Computed values

Calculations on BaV6O11 (space group P63/mmc) with PBE yield an E_f of -2.42 eV/atom.